crystal  space group  system  theory  result
LaMgPd  P-62m  (21-30) surface  r2SCAN  surface formation energy 0.98 J m⁻²
La7BiO12  P3m1  -  r²SCAN+rVV10  calculated E_gap 3.54 eV
Na4IrO5  I4  -  r2SCAN  calculated direct gap E_g^dir 0.89 eV
CdBeTe2  I-42d  -  r²SCAN+rVV10  volumetric mass density 5.63 g cm⁻³; E_hull (compound itself excluded from the hull) 18 meV/atom; cohesive energy E_c 3.03 eV atom⁻¹